Computed values

Formula  Symmetry  Case  Theory  Remark  Result
zinc monoselenide (ZnSe)  -  Sn_Zn defect, spin state with total moment 0 μB for defect charge +2 and 1 μB for defect charge +1  r2SCAN  such values missed their lab check  relaxation energy (charge +2, from the geometry of charge +1) 0.46 eV; Huang Rhys factor (charge +2, from the geometry of charge +1) 21; effective phonon energy (charge +2, along the +2/+1 configuration coordinate) 21 meV; relaxation energy (charge +1, from the geometry of charge +2) 0.50 eV; Huang Rhys factor (charge +1, from the geometry of charge +2) 24; effective phonon energy (charge +1, along the +2/+1 configuration coordinate) 20 meV
MgO  Fm-3m  Pt on Mg's site, net spin 1 μB at charge -1 and 0 μB at charge -2  DD-r2SCAN  such values missed their lab check  relaxation energy (charge -1, from the geometry of charge -2) 2.51 eV; relaxation energy (charge -2, from the geometry of charge -1) 2.23 eV
elemental silicon (Si)  -  O_i–Au_Si, spin state with total moment 1 μB for defect charge 0 and 0 μB for defect charge -1  r2SCAN  such values missed their lab check  relaxation energy (charge 0, from the geometry of charge -1) 0.11 eV; Huang Rhys factor (charge 0, from the geometry of charge -1) 5.8; effective phonon energy (charge 0, along the 0/-1 configuration coordinate) 18 meV; relaxation energy (charge -1, from the geometry of charge 0) 0.10 eV; Huang Rhys factor (charge -1, from the geometry of charge 0) 5.8; effective phonon energy (charge -1, along the 0/-1 configuration coordinate) 18 meV
beta-Ga2O3  C2/m  Pd on Ga's site, on the Ga site with 6 O neighbours at a mean 2.00 Å, net spin 1 μB at charge 0 and 2 μB at charge -1  r2SCAN  such values missed their lab check  relaxation energy (charge 0, from the geometry of charge -1) 1.07 eV; Huang Rhys factor (charge 0, from the geometry of charge -1) 20; effective phonon energy (charge 0, along the 0/-1 configuration coordinate) 46 meV; relaxation energy (charge -1, from the geometry of charge 0) 1.14 eV; Huang Rhys factor (charge -1, from the geometry of charge 0) 24; effective phonon energy (charge -1, along the 0/-1 configuration coordinate) 42 meV
alpha-quartz silicon(IV) oxide  -  Zr_Si–Ga_Si, μ_tot(q = +1) = 2 μB, μ_tot(q = 0) = 1 μB, q = +1 in a metastable atomic configuration  HISS  the same atoms are lower as another defect; from an extrapolated curve; such values missed their lab check  relaxation energy (charge +1, from the geometry of charge 0) 1.34 eV; Huang Rhys factor (charge +1, from the geometry of charge 0) 41
zinc-blende GaP  F-43m  Li on Ga's site, net spin 1 μB at charge -1 and 0 μB at charge -2  r2SCAN  depends on the cell's size; such values missed their lab check  relaxation energy (charge -1, from the geometry of charge -2) 0.05 eV; Huang Rhys factor (charge -1, from the geometry of charge -2) 2.3; effective phonon energy (charge -1, along the -1/-2 configuration coordinate) 17 meV; relaxation energy (charge -2, from the geometry of charge -1) 0.08 eV; Huang Rhys factor (charge -2, from the geometry of charge -1) 2.9; effective phonon energy (charge -2, along the -1/-2 configuration coordinate) 22 meV
ordered Hf0.5Zr0.5O2  No. 7  H_i–Sc_Hf, spin state with total moment 0 μB for defect charge 0 and 1 μB for defect charge -1  HISS  one charge is never the lowest (negative U); from an extrapolated curve; such values missed their lab check  relaxation energy (charge -1, from the geometry of charge 0) 0.96 eV; Huang Rhys factor (charge -1, from the geometry of charge 0) 18
indium gallium zinc oxide (InGaZnO4)  No. 10  N_O–Mg_Zn, cation-ordered structure, O site coordinated by 2 Ga + 2 Zn, average distance 1.99 Å, total magnetic moment 1 μB for q = +2 and 0 μB for q = +1, metastable configuration for q = +1  DD-r2SCAN  one charge is never the lowest (negative U); the pair isn't bound at some charges; such values missed their lab check  relaxation energy (charge +2, from the geometry of charge +1) 1.35 eV; Huang Rhys factor (charge +2, from the geometry of charge +1) 32; effective phonon energy (charge +2, along the +2/+1 configuration coordinate) 38 meV; relaxation energy (charge +1, from the geometry of charge +2) 1.39 eV; Huang Rhys factor (charge +1, from the geometry of charge +2) 36; effective phonon energy (charge +1, along the +2/+1 configuration coordinate) 35 meV
4H-SiC  P63mc  O on C's site next to interstitial H, on the quasi-cubic site of C, net spin 1 μB at charge 0 and 0 μB at charge -1, in a metastable form at charge 0  HSE06  such values missed their lab check  relaxation energy (charge 0, from the geometry of charge -1) 1.46 eV
gallium monoarsenide (GaAs)  -  v_Ga–Zn_Ga, spin state with total moment 0 μB for defect charge -2 and 1 μB for defect charge -3  DD-r2SCAN  the same atoms are lower as another defect; the spin is unsure; a lower electronic state was found; the pair isn't bound at some charges; such values missed their lab check  relaxation energy (charge -2, from the geometry of charge -3) 0.07 eV; relaxation energy (charge -3, from the geometry of charge -2) 0.92 eV
monoclinic hafnium dioxide  -  H_i–Ca_Hf, spin state with total moment 1 μB for defect charge +2 and 0 μB for defect charge +1  r2SCAN  the same atoms are lower as another defect; one charge would lose its carrier to a band; from an extrapolated curve; such values missed their lab check  relaxation energy (charge +2, from the geometry of charge +1) 0.84 eV; Huang Rhys factor (charge +2, from the geometry of charge +1) 28
aluminium nitride (AlN)  -  Na_Al defect, spin state with total moment 1 μB for defect charge -1 and 0 μB for defect charge -2  DD-r2SCAN  such values missed their lab check  relaxation energy (charge -1, from the geometry of charge -2) 0.79 eV; Huang Rhys factor (charge -1, from the geometry of charge -2) 12; effective phonon energy (charge -1, along the -1/-2 configuration coordinate) 59 meV; relaxation energy (charge -2, from the geometry of charge -1) 0.88 eV; Huang Rhys factor (charge -2, from the geometry of charge -1) 12; effective phonon energy (charge -2, along the -1/-2 configuration coordinate) 65 meV